Ca6PtAg in Amm2, +0.75% uniaxial strain along [010] by r2SCAN+SOC -> density of states within about 0.2 eV of the Fermi level 0.703 states/eV per atom, energy relative to the unstrained cell 0.109 meV/atom, uniaxial stress, positive in tension 0.202 GPa
Sn2GePb5 in Pm, +4.5% biaxial strain in the (001) plane by DFT (PBEsol) -> density of states within about 0.2 eV of the Fermi level 0.281 states/eV per atom, energy relative to the unstrained cell 25.94 meV/atom, mean in-plane stress, positive in tension 2.345 GPa
LaPt3Al2 in P6/mmm by DFT (PBEsol) -> density of states within about 0.2 eV of the Fermi level 0.324 states/eV per atom
NiCoO2 in R-3m, +3.6% biaxial strain in the (0001) plane by DFT (r2SCAN) -> density of states within about 0.2 eV of the Fermi level 0.210 states/eV per atom, mean Fermi velocity 4.021 10⁵ m/s, energy relative to the unstrained cell 25.50 meV/atom, mean in-plane stress, positive in tension 11.37 GPa
AlV5 in Cmmm by r2SCAN+D3(BJ)-ATM -> density of states within about 0.2 eV of the Fermi level 0.877 states/eV per atom
InCuNi2 in P4/mmm by hybrid DFT (HSE06) -> density of states within about 0.2 eV of the Fermi level 0.219 states/eV per atom, shear modulus (Hill average) 63.29 GPa, Young's modulus (Hill average) 165.9 GPa, elastic constant C11 203.9 GPa, elastic constant C12 106.3 GPa, elastic constant C13 125.6 GPa
GaIrMgSr in R3m, on the lattice of SrMgNiGa by DFT (LDA) -> density of states within about 0.2 eV of the Fermi level 0.520 states/eV per atom
ordered PbGe0.25Sn0.75 in Cmm2 by hybrid DFT (HSE06) -> density of states within about 0.2 eV of the Fermi level 0.122 states/eV per atom
AlAg in Cmcm by DFT (PBEsol) -> density of states within about 0.2 eV of the Fermi level 0.248 states/eV per atom, Drude plasma energy (mean over directions) 7.875 eV, resistivity times mean free path, ρλ (mean over directions) 9.908 10⁻¹⁶ Ω m²
Al2Cu4HfSr in P-6m2 by rVV10 -> density of states within about 0.2 eV of the Fermi level 0.475 states/eV per atom
YAg2Zn2 in I4/mmm, -1.2% biaxial strain in the (110) plane by HSEsol -> density of states within about 0.2 eV of the Fermi level 0.433 states/eV per atom, energy relative to the unstrained cell 3.017 meV/atom, mean in-plane stress, positive in tension -2.137 GPa
TaYAs in I4/mmm by HSEsol (remark: doubtful: the k-mesh, or the interpolation on it, may be too coarse) -> density of states within about 0.2 eV of the Fermi level 0.491 states/eV per atom
AlB2-type BaGa2 in P6/mmm by r2SCAN+SOC -> density of states within about 0.2 eV of the Fermi level 0.554 states/eV per atom, mean Fermi velocity 3.369 10⁵ m/s
Sc2N in R-3m by DFT (PBEsol) -> density of states within about 0.2 eV of the Fermi level 0.673 states/eV per atom, mean Fermi velocity 3.036 10⁵ m/s, shear modulus (Hill average) 59.99 GPa, Young's modulus (Hill average) 151.3 GPa, elastic constant C11 251.0 GPa, elastic constant C12 64.23 GPa
MoTiNb2 in Cmm2, on the lattice of Nb2WMo by rev-vdW-DF2 -> density of states within about 0.2 eV of the Fermi level 1.310 states/eV per atom, mean Fermi velocity 3.431 10⁵ m/s
Hf3SSe2Te3 in P3m1, -1.5% biaxial strain in the (0001) plane by DFT (r2SCAN) -> density of states within about 0.2 eV of the Fermi level 0.160 states/eV per atom
ScY2MgAs in P4/mmm by DFT (PBEsol) -> density of states within about 0.2 eV of the Fermi level 1.192 states/eV per atom, shear modulus (Hill average) 33.20 GPa, Young's modulus (Hill average) 83.43 GPa, elastic constant C11 143.9 GPa, elastic constant C12 9.20 GPa, elastic constant C13 17.56 GPa
GaCu2BaS4 in I-42m by DFT (PBEsol) -> density of states within about 0.2 eV of the Fermi level 0.454 states/eV per atom, shear modulus (Hill average) 23.17 GPa, Young's modulus (Hill average) 62.29 GPa, elastic constant C11 116.2 GPa, elastic constant C12 75.07 GPa, elastic constant C13 48.71 GPa
Heusler HfPd2Sn in Fm-3m, +1.6% biaxial strain in the (001) plane, other dimensions held by BEEF-vdW -> density of states within about 0.2 eV of the Fermi level 0.421 states/eV per atom, mean Fermi velocity 5.124 10⁵ m/s, energy relative to the unstrained cell 7.558 meV/atom, mean in-plane stress, positive in tension 4.062 GPa
MoAs2 in C2/m by vdW-DF3-opt1 -> density of states within about 0.2 eV of the Fermi level 0.377 states/eV per atom
Nb2AuC in R-3m, +0.5% biaxial strain in the (10-10) plane by AM05 -> density of states within about 0.2 eV of the Fermi level 0.502 states/eV per atom, mean Fermi velocity 4.727 10⁵ m/s
GePbSi2C3Sn in Cm by DFT (PBEsol) -> density of states within about 0.2 eV of the Fermi level 0.109 states/eV per atom
SrAg5 in F-43m by OFR2 -> density of states within about 0.2 eV of the Fermi level 0.490 states/eV per atom
ZrTaAlC in P-3m1 by hybrid DFT (HSE06) -> density of states within about 0.2 eV of the Fermi level 0.261 states/eV per atom